{"compound": "Ba4Bi2O (barium bismuth oxide)", "space_group": "No. 107", "method": "r2SCAN+rVV10", "density ρ [g/cc]": 6.29, "decomposition energy ΔEd (compound minus competing phases) [meV/atom]": -60, "cohesive energy Ec [eV atom⁻¹]": 4.14}
{"compound": "intermetallic HfFe3Co8Ga4", "space_group": "No. 166", "method": "DFT (r2SCAN)", "magnetic moment [Bohr magnetons per atom]": 1.03}
{"compound": "Y3GaO (yttrium gallium oxide)", "space_group": "No. 63", "method": "DFT (r2SCAN)", "density ρ [g/cc]": 5.55, "decomposition energy ΔEd (compound minus competing phases) [meV/atom]": 36, "cohesive energy Ec [eV atom⁻¹]": 5.19, "Fermi-level density of states [per eV per atom]": 0.51}
{"compound": "Br3Li6N", "space_group": "No. 14", "method": "hybrid DFT (HSE06)", "calculated band gap Eg [eV]": 3.48}
{"compound": "chalcopyrite lithium indium diselenide", "method": "DFT (r2SCAN)", "compression modulus [GPa]": 34}
{"compound": "Na2Te", "space_group": "Fm-3m", "method": "DFT (r2SCAN)", "ΔEf [eV atom⁻¹]": -1.13, "experimental value": "formation enthalpy -353 kJ/mol, or -1.22 eV/atom (cubic, 298 K)"}
{"compound": "CaPtIn2", "space_group": "Cmcm", "system": "(010) surface", "method": "DFT (r2SCAN)", "WF [eV]": 3.03}
{"compound": "Sc2FeSi2 (scandium iron silicide)", "space_group": "No. 12", "method": "DFT (r2SCAN)", "compression modulus [GPa]": 110}